First-principles data

Compound; Symmetry; Case; Functional; Result
orthorhombic SrPbHf₂O₆; Pmm2; -1.5% biaxial strain in the (001) plane; LDA; calculated band-gap energy 3.38 eV
orthorhombic SrPbSn₂O₆; Amm2; -; PBE; average electron effective mass 0.52 m0